1. GeSiN₂O (Cm, no. 8), P_O center (next to 2 Si), 1 out of 6: DFT (PBEsol) lattice parameter a 5.623 Å, unit cell dimension b 9.394 Å, c 4.980 Å, avg. dopant–NN distance (2 neighbors) 2.215 Å, change in cell volume per atom 2.626 %
2. ZrTeSe, nanosheet: DFT (PBE) (remark: doubtful) electron work function 4.84 eV